DD-PBE0 on HSE06 geometries predicts that a Pt_Al center in sapphire (Al2O3) (charge -2, spin 1/2, about C1 symmetry, nucleus: Pt with 3 O at 2.01 to 2.12 Å, part of the defect and with the most spin) (remark: transition-metal guests' couplings missed their lab check; this charge is never the stable one; the orbital term is left out, and may be large) has an axial hyperfine parameter b for platinum-195 (defined by A∥ = a + 2b) of -281 MHz. r2SCAN+rVV10 gives a shorted capacitor of tetragonal (P4mm) PbZr0.5Ti0.5O3 (001) between TiC(001) electrodes (17 cation planes thick, ending in (Zr,Ti)O2, ordered alloy, rock-salt TiC strained to fit the film, abrupt single-domain model, planes counted from the interface that the polarization points away from) (remark: not checked against measurements; the electrode is strained by up to 7.7%) an electronic density of states D(EF) in cation layer 13 of 0.0028 per eV per cation, an electronic density of states D(EF) in cation layer 14 of 0.0038 per eV per cation, an electronic density of states D(EF) in cation layer 15 of 0.11 per eV per cation, an electronic density of states D(EF) in cation layer 16 of 0.0091 per eV per cation and an electronic density of states D(EF) in cation layer 17 of 0.21 per eV per cation.